Q: What does HSE12 give for Zr3Ru2Si4(010) surface (C2/m) (6.0 Å thick film)?
A: The calculated band gap is 0.0 eV.

Task: estimate the PBEsol+SOC result for YFePdSi2(100) surface (I-4m2) (5.9 Å thick film) (remark: doubtful).
Answer: calculated band gap 0.0 eV

Task: estimate the rev-vdW-DF2 result for TaMo2S6 (Cm).
Answer: calculated band gap 0.0 eV

Task: estimate the HISS result for Ra2ZrO4 (I4/mmm).
Answer: calculated band gap 5.3 eV

Q: What does r²SCAN give for VPd3(0001) surface (P63/mmc) (4.4 Å thick film)?
A: The calculated band gap is 0.0 eV.

Q: What does r²SCAN give for V3Cr3Ge2(10-10) surface (R32) (9.4 Å thick film)?
A: The calculated band gap is 0.0 eV.

Task: estimate the r²SCAN result for Zn5S2SeTe2 (I-4m2).
Answer: calculated band gap 1.5 eV

Task: estimate the HSE result for Ni6BSn2 (Fm-3m).
Answer: calculated band gap 0.0 eV

Q: What does HSE give for HfMnIr2(110) surface (Fm-3m) (4.4 Å thick film)?
A: The calculated band gap is 0.0 eV.

Q: What does HSE give for a (001) surface slab of Ag8Zn2Ga (≈12-Å-thick layer with the outermost Ag substituted by Li, indices in the ordered crystal's lattice basis)?
A: The calculated band gap is 0.0 eV.

Task: estimate the HSE12s result for Y3C(010) surface (Immm) (9.9 Å thick film).
Answer: calculated band gap 0.0 eV

Q: What does GGA-PBEsol give for BaZnSi(11-20) surface (P63/mmc) (6.4 Å thick film)?
A: The calculated band gap is 0.0 eV.

Q: What does HSE give for the (110) surface of LaHfRh2 (P4/mmm) (4.6 Å film)?
A: The calculated band gap is 0.0 eV.

Task: estimate the HSEsol+SOC result for LaGeI (P-3m1).
Answer: calculated band gap 0.0 eV

Q: What does HSE give for HfPdNiAl(11-20) surface (P-6m2) (4.1 Å thick film)?
A: The calculated band gap is 0.0 eV.

Task: estimate the TASK result for BaO3(010) surface (Aea2) (14.3 Å thick film) (remark: doubtful).
Answer: calculated band gap 3.9 eV

Q: What does GGA-PBEsol give for monoclinic double perovskite Sr2ScNbO6(010) surface (5.7 Å thick film)?
A: The calculated band gap is 3.2 eV.

Q: What does GGA-PBEsol give for Y2Cu3AlGa (Cm)?
A: The calculated band gap is 0.0 eV.

Q: What does HSE give for La3Rh2CuIn3(10-10) surface (P-62m) (19.5 Å thick film)?
A: The calculated band gap is 0.0 eV.

Q: What does MS2 give for Cd3SSeTe (Imm2)?
A: The calculated band gap is 0.8 eV.

Task: estimate the HISS+SOC result for a (11-20) surface slab of Mg2YAs2 (≈11-Å-thick layer with the outermost Mg substituted by In, indices in the ordered crystal's lattice basis).
Answer: calculated band gap 0.0 eV

Q: What does HSE give for LiAuC2(11-20) surface (P-6m2) (16.9 Å thick film)?
A: The calculated band gap is 2.1 eV.

Q: What does LDA give for Mg2ZnS2Se (Cmc21)?
A: The calculated band gap is 2.5 eV.

Q: What does vdW-DF3-opt2 give for the (010) surface of ScHfAu4 (C2/m) (8.8 Å film)?
A: The calculated band gap is 0.0 eV.